DFT results

Task: estimate the DFT (PBEsol) result for KCo2SbAs (space group I4mm) (-0.75% uniaxial strain along [001]).
Answer: density of states N(E) averaged over approximately EF ± 0.2 eV 0.445 states/eV per atom, total energy per atom referenced to zero strain 0.155 meV atom⁻¹ and uniaxial stress (tension positive) -0.272 GPa